DFT results

DFT-r2SCAN predicts that ordered Sn$_{0.2}$Si$_{0.8}$C (space group Imm2, #44) has a unit cell dimension a of 3.166 Å, a lattice parameter b of 15.91 Å, a unit cell dimension c of 4.490 Å, a density ρ of 4.274 g/cc and an average nearest-neighbour interatomic distance of 1.904 Å.